First-principles data

formula & system & functional & remark & ground-state Bader charge of O [e] & Bader charge on core-ionised O, counting the hole's positive charge [e] \\
\hline
α-cristobalite SiO2(101) with 4.9 single silanols per nm² & surface O atom (bonded to Si, and to Si of the adsorbate; level with the adsorbate-free surface's top heavy atom) beside the adsorbed product of the step O-SiMe2(NMe2)* + H2O2 → O-SiMe2(OOH)* + HNMe2 (earlier: SiMe2(NMe2)2 binds at O-H and loses NMe2 as HNMe2), coverage 0.61 per nm² & r2SCAN on r2SCAN+rVV10 geometries & the product may have lower forms & -1.63 & -0.91 \\